HSE06 on r²SCAN geometries run on In-Ga-O in the amorphous phase (In:Ga at. ratio 3:1), Ga atom (bonded to 4 O; 3.84 Å from the defect) at an O vacancy holding one H (charge +1; as H on metal; the missing O was bonded to 4 In; nearest metals In at 2.1 Å, In at 2.2 Å, In at 2.3 Å, In at 3.0 Å and Ga at 3.3 Å) (remark: such values missed their lab check; a learned potential made the glass; the sign means little, as η is near 1) finished: quadrupole coupling C_Q of ⁷¹Ga = 18.9 MHz